Computed values

Formula  Case  Theory  Result
Sb_4 cluster on graphene  lowest-energy flat-lying configuration  r2SCAN+rVV10  minimum Sb–Sb distance within the cluster 2.77 Å; nearest-neighbor distance to a surface C atom 3.54 Å; total Bader charge of the cluster 0.05 e; cluster net spin magnetic moment from Hirshfeld analysis 0.0 Bohr magnetons; cluster–support adhesion energy, E_adh (gas-phase cluster fixed in the adsorbed geometry as reference, positive for binding) 0.57 eV
3-atom Sb cluster on single-layer hexagonal BN  lowest-energy flat-lying configuration  r2SCAN+rVV10  minimum Sb–Sb distance within the cluster 2.70 Å; nearest-neighbor distance to a surface N atom 3.49 Å; total Bader charge of the cluster 0.04 e; cluster net spin magnetic moment from Hirshfeld analysis 0.9 Bohr magnetons; cluster–support adhesion energy, E_adh (gas-phase cluster fixed in the adsorbed geometry as reference, positive for binding) 0.48 eV